hybrid DFT (HSE06) gives ordered Mg0.5Zn0.25Hg0.25Te (Amm2) a calculated energy gap of 1.55 eV.